First-principles data

* hexagonal AsTeCl in P63mc, no. 186: vdW-DF-cx exfoliation energy per unit area 24.4 meV/Å²
* AsTeBr in P3m1: r2SCAN+rVV10 exfoliation energy per unit area 21.7 meV/Å²
* monoclinic NbS2ICl in Cm, no. 8: r2SCAN+rVV10 exfoliation energy per unit area 12.7 meV/Å²
* KNbOI4 in C2: r2SCAN+rVV10 exfoliation energy per unit area 15.3 meV/Å², depth of the highest occupied state below the vacuum level in an isolated layer 6.22 eV, 2D magnetization M2D of a freestanding layer 0 μB per nm², calculated difference between the minimum direct gap and the fundamental band gap of the freestanding monolayer 0.00 eV, calculated Eg(monolayer) − Eg(bulk) -0.01 eV